DFT results

RPBE//rev-vdW-DF2 gives CCHCHCC adsorbed on Ru(10-15) (remark: the same calculation in rev-vdW-DF2 missed its lab check) a formation energy referenced to gas-phase CH4 and H2 of 6.09 eV.
PBE0-D3(BJ) gives the gas-phase reaction Hf(OiPr)4 → Hf(OH)(OiPr)3 + propene (remark: not checked against measurements) an enthalpy of activation, ΔH‡, at T = 298 K for one step of 261.9 kJ/mol and a Δ‡S (one step, 298 K, 1 bar) of 8 J/(mol K).
HSE06 on r²SCAN geometries gives an O atom (of a hydroxyl; neighbours In at 2.20 Å (which has 4 O), In at 2.50 Å (6 O), In at 2.52 Å (6 O); H at 0.993 Å; 0.99 Å from the defect) at interstitial H (charge -1; as a hydroxyl; nearest metals In at 2.3 Å, In at 2.6 Å, In at 2.7 Å, In at 2.8 Å and In at 3.0 Å) in a-In2O3 (remark: such values missed their lab check; a learned potential made the glass; it may ionize in a larger cell; metals trap two of the electrons, and in HSE06 such forms are almost never as stable as charge +1; includes a lasting rearrangement of the glass; the sign means little, as η is near 1) a ¹⁷O NMR quadrupolar coupling parameter C_Q of 4.64 MHz and an electric-field-gradient (EFG) asymmetry η of 0.69.
DFT-r2SCAN predicts that R3m InGaZnO4 with 25% of the In atoms replaced by Si (3.1×10²¹ cm⁻³) (crystal with Ga and Zn in separate layers, periodic array of neutral dopants, at the undoped r2SCAN lattice, no spin-orbit coupling) (remark: not checked against measurements) has a Fermi energy EF above the conduction-band minimum (CBM) of 1.925 eV.